near-interface V_O at the 4H-SiC(0001)/Al2O3 interface, 0.5 Å into the amorphous Al2O3 from interface 2, the C face, (000-1), of 4H-SiC against Al2O3, total charge +1, reaction: H in the O vacancy → the vacancy + H on a nearby anion by DFT-HSE06 (remark: one path at one site in one model; the reactants have a lower arrangement; not checked against measurements) → forward energy barrier 2.35 eV
Mo3Al (Pm-3n), P trapped at a vacancy of Al, P next to 12 Mo, including the vacancy's formation, P taken from PH3 with release of H2, removed Al referred to the pure element by DFT-r2SCAN (remark: not checked against measurements) → energy of solution ΔE_sol (ZPE not included) 0.20 eV, heat of solution with zero-point correction 0.00 eV
isolated Zn adatom at a close-packed step edge of Ag(100) by transition-state theory on r2SCAN+rVV10 (remark: this method missed its lab check on barriers) → rate constant k(25 °C) per path for terrace hops 690000 s⁻¹, rate constant k(100 °C) per path for terrace hops 1.6e+07 s⁻¹, rate constant k(250 °C) per path for terrace hops 5.8e+08 s⁻¹, rate constant k(400 °C) per path for terrace hops 4.3e+09 s⁻¹
α-cristobalite SiO2(101) with 4.9 single silanols per nm², N atom (in C10H26MoN3O; bonded to C and Mo) of the adsorbed product of the step O-Mo(NtBu)2(NMe2)* + H2O → O-Mo(NtBu)(NHtBu)(NMe2)(OH)* (earlier: Mo(NtBu)2(NMe2)2 binds at O-H and loses NMe2 as HNMe2), coverage 0.61 per nm² by HSE06 ΔSCF on r2SCAN+rVV10 geometries (remark: its lab check passed, but had no case like this; the product may have lower forms) → E_B(N 1s) (adsorbate-free surface E_vac = 0, calibrated to one experimental line) 403.96 eV
amorphous In-Ga-Zn oxide (In:Ga:Zn = 3:2:1), O atom (neighbours Ga at 1.93 Å (which has 5 O), Ga at 1.95 Å (5 O), In at 2.27 Å (6 O), In at 2.47 Å (6 O)), defect-free, quenched sample 7, 1 eV broadening, energy scale calibrated to ZnO's measured peak by LAK with a full core hole on r2SCAN geometries (remark: such values missed their lab check; a learned potential made the glass) → O K-edge absorption onset at a cross section of 0.25 Mb 531.81 eV, center of mass of the O K-edge XAS spectrum between 528 and 548 eV 538.60 eV, O K-edge XAS peak position (1st of 3 peaks) 533.7 eV, energy of the 2nd of 3 peaks in the O K-edge XANES 538.4 eV, position of the 3rd of 3 oxygen K-edge X-ray absorption peaks 541.9 eV
hydroxylated monoclinic HfO2(-111), with 2.3 terminal OH and 2.3 bridging OH per nm², reaction O-H* + InCp → O-In* + CpH (first ligand exchange), 1.31 nm² cell by RPBE//r2SCAN+rVV10 (remark: not checked against measurements; other bonds change too) → final-state energy with the by-product desorbed, referenced to the isolated reactants 0.30 eV, reaction energy ΔE_r before product desorption, referenced to the separated reactants 0.44 eV, energy of desorption of the volatile reaction product -0.15 eV
clean m-ZrO2(-111), N atom (in C12H29N3Ta; bonded to 2 C and Ta; one of 2 alike) of reacted Ta(NtBu)(NEt2)3 (split into C12H29N3Ta (on O and Zr) and C4H10N (on Zr)), areal coverage of 0.56 per square nanometer by r2SCAN+rVV10 (remark: other products may be lower) → d_min(N–C) 1.46 Å, distance from N to its farthest bonded C neighbor 1.47 Å, bonded N–Ta distance 1.99 Å, perpendicular height above the outermost heavy atom of the adsorbate-free substrate 2.4 Å
interstitial Sb in amorphous SiBCN containing 8% H, energetically preferred site of each cell, arithmetic mean over cells by PBEsol on r2SCAN geometries (remark: not checked against measurements; the glass is a bond-switching model; the guest binds to a flaw of the glass in some cells; this method may prefer other sites; inside a band) → E(+4/+3) - E_VBM -1.36 eV
bare Pt(111) slab, O atom (bonded to H and C; donating an H bond to O) of intact adsorbed acetylacetone (enol), areal coverage of 0.94 per square nanometer by r2SCAN+rVV10 → bonded O–H distance 1.02 Å, bonded O–C distance 1.31 Å, H···O distance as donor D in D–H···O 1.55 Å, perpendicular height above the outermost heavy atom of the adsorbate-free substrate 2.9 Å
Si (Fd-3m, No. 227), interstitial Mn at the Lomer edge dislocation, Burgers vector 1/2⟨110⟩, line along ⟨110⟩, glide plane (001), core structure: 5/7 ring, one defect per 15.4 Å of line by HSE06 on r2SCAN geometries (remark: the same calculation in r2SCAN missed its lab check; may be much too strong, as the cell's other dislocations add to the shear; the crystal between the cell's cores is strongly sheared) → binding energy to the dislocation (positive = attractive) for a mid-gap Fermi level, charge state 0 at the core and +1 in the bulk 0.64 eV, dislocation binding energy of the defect with charge +1, positive if attractive 0.59 eV, dislocation binding energy of the defect with charge 0, positive if attractive 1.06 eV
regular Al-O bond near the interface of amorphous Al2O3 on SnO(001), 0.4 Å into the amorphous Al2O3 from interface 1, total charge 0, reaction: Al-O + H2 → Al-H + H-O by HSE06+D3(BJ) + transition-state theory with a kT/h prefactor (remark: one path at one site in one model; an end point may not be fully relaxed; may include a change elsewhere in the stack; the products have a lower arrangement; not checked against measurements) → log10(k_reverse [s⁻¹]) at 125 °C, incl. ZPE 9.2, log10(k_reverse [s⁻¹]) at 400 °C, incl. ZPE 10.9
reaction Al(N(CH3)2)2I* → Al(N(CH3)2)2* + I* on Al/Cu-terminated θ-CuAl2(101) by r2SCAN+rVV10//rev-vdW-DF2 (remark: this method puts whole depositions too far uphill) → energy change of the surface reaction, each species adsorbed on its own 0.17 eV
(001)-oriented polar orthorhombic HfO2 (space group Pca2_1) between short-circuited (110)-oriented molybdenum electrodes, 8 cation planes thick, bcc Mo strained to fit the film, abrupt single-domain model, polarization counted from cubic fluorite, with 1 O removed for each outermost cation at its top interface, polarized toward the top interface by LDA on r2SCAN+rVV10 geometries (remark: not checked against measurements; an energy is sensitive to the k-mesh; includes any change in the interface's reconstruction) → energy relative to the stoichiometric interface (O2 reference at 0 K, uncorrected) 5.03 eV per O removed
Ru(0001), with a quarter layer of O in hcp hollows (2×2), N atom (bonded to 2 C and Si, and to Ru of the surface) of intact adsorbed SiH2(NEt2)2, coverage 0.57 per nm² by PBEsol ΔSCF on r2SCAN+rVV10 geometries (remark: its lab check passed, but had no case like this; partly dissociated, with a bond stretched by over 18%; at best metastable, as a reacted form is lower; a bond of the surface opens) → N 1s BE (vs. E_F, one-point calibration to experiment) 398.71 eV
the aqueous cleavage of the Si-Si bond of SiH(OH)-Si on an edge of a ten-atom cage cut from silicon and capped with H, as on a (100) face (a cluster model of silicon) by NH2O⁻, 3 further explicit waters, etchant at 1 mol/L, associative path by PBE0-D3(BJ)/SMD//B3LYP-D4 (remark: this method missed its lab check) → free energy of the pre-reaction complex with respect to the isolated reactants at 25 °C -24.2 kJ mol⁻¹, first transition-state free energy with respect to infinitely separated reactants (silicon–oxygen bond formation and hydrogen transfer, 25 °C) 19.6 kJ mol⁻¹, ΔG for forming the first intermediate, an adduct, from the separate reactants at 25 °C -10.3 kJ mol⁻¹, relative Gibbs energy of TS2 (Si-Si cleavage, 25 °C, separated reactants = 0) 4.6 kJ mol⁻¹, Gibbs free energy change at 25 °C from the separated reactants to the second intermediate, with the bond broken and a new group bonded to the central atom -8.2 kJ mol⁻¹, ΔG‡ for H transfer via TS3 measured from the separated reactants at 25 °C 4.4 kJ mol⁻¹
aqueous reaction Si(OH)3-CH3 + H2O (Si–C cleavage, low-k organosilicate cluster model), no further explicit waters, etchant at 1 mol/L, an alternative to the lowest path found, dissociative path by PBE0-D3(BJ)/SMD//B3LYP-D4 (remark: this method missed its lab check) → activation free energy at 25 °C (largest rise from the reactants or any earlier minimum) 214.7 kJ mol⁻¹
reconstructed adsorbate-free β-Si3N4(0001), recoil ejection of Si from the surface, one trajectory with 19.68 eV imparted along the outward normal to Si lying 0.61 Å below the uppermost atom and held to the surface by 4 Si-N bonds, 1.50 nm² surface cell at 0 K by r2SCAN molecular dynamics → max. Si restoring force 7.71 eV/Å, vertical rise Δz of Si at maximum force 0.63 Å, angle between the flight direction and the surface normal as the Si comes clear 53 degrees, parallel kinetic energy E_∥ of Si on clearing the surface 1.41 eV, slab kinetic energy as the Si atom clears the surface 1.62 eV, displacement of the most displaced slab atom as the silicon atom clears the surface 1.65 Å
amorphous GaZnO_x (Ga/Zn = 1/2), Ga atom (bonded to 4 O; 3.44 Å from the defect) at interstitial H (charge -1; as a hydroxyl; nearest metals Zn at 2.4 Å, Zn at 2.5 Å, Zn at 2.6 Å, Zn at 2.6 Å and Ga at 3.2 Å) by LAK on r2SCAN geometries (remark: such values missed their lab check; a learned potential made the glass; metals trap two of the electrons, and in HSE06 such forms are almost never as stable as charge +1; includes a lasting rearrangement of the glass) → gallium-71 quadrupolar coupling C_Q 19.1 MHz
a single Ta adatom on Nb(110) by transition-state theory on PBEsol with r2SCAN+rVV10's prefactor (remark: the same calculation in r2SCAN+rVV10 missed its lab check on barriers) → adatom hop rate per path along the easy diffusion direction at 25 °C 170000 s⁻¹, adatom hop rate per path along the easy diffusion direction at 100 °C 4.2e+06 s⁻¹, adatom hop rate per path along the easy diffusion direction at 250 °C 1.6e+08 s⁻¹, adatom hop rate per path along the easy diffusion direction at 400 °C 1.2e+09 s⁻¹
gas-phase adduct of Ta(CH3)3(OH)Cl with H2O preceding protonolysis to Ta(CH3)3(OH)2 and HCl, singlet spin state by ωB97X-D3(BJ) → entropy change from the isolated reactants at 298 K and 1 bar -139.7 J/(mol K), Σq_Hirshfeld (atoms of reactant 1) -0.17 e
hexagonal GaN, Be–vacancy complex (Be_Ga–V_Ga), charge -2, spin 1, about C1 symmetry, nucleus: Ga with 4 N at 1.92 to 1.95 Å, 3.94 Å from the atom with the most spin by DFT-HSE06 (remark: the isotropic part lacks core polarization) → A_iso(⁶⁹Ga) -49.2 MHz, dipolar hyperfine coupling T(⁶⁹Ga) (A∥ = A_iso + 2T) 1.64 MHz
pristine CoSi2(111) terminated by a complete Si–Co–Si triple layer, I atom (bonded to Co and Si of the surface) of reacted TiI4 (split into I3Ti (on Co and Si) and I (on Co and Si)), areal coverage of 0.91 per square nanometer by r2SCAN ΔSCF on r2SCAN+rVV10 geometries (remark: its lab check passed, but had no case like this; other products may be lower) → I 3d5/2 BE (vs. E_F, one-point calibration to experiment) 619.47 eV
hydroxylated wurtzite-phase ZnO(10-10) carrying 3.0 terminal and 3.0 bridging OH with 3.0 co-adsorbed H2O per nm², S atom (in C2H5S; bonded to C, and to Zn of the surface; accepting 2 H bonds from O) of reacted EtSH (split into C2H5S (on Zn) and H2O (with OH from the slab, with no bond to the surface)), areal coverage of 0.75 per square nanometer by r2SCAN on r2SCAN+rVV10 geometries (remark: other products may be lower) → Bader effective charge of sulfur in the ground state -0.55 e, final-state Bader charge of S, including the core-hole charge -0.32 e, Bader electrons gained by the adsorbate upon core-hole creation (overestimates the charge transfer) 0.35
product complex of the vapor-phase ligand redistribution MoO2I2 + Al(C2H5)3 → MoO2(C2H5)I + Al(C2H5)2I, singlet spin state by PBE0-D3(BJ)//ωB97X-D3(BJ) (remark: not checked against measurements) → relative enthalpy at 298 K (vs. separated reactants) -159.4 kJ mol⁻¹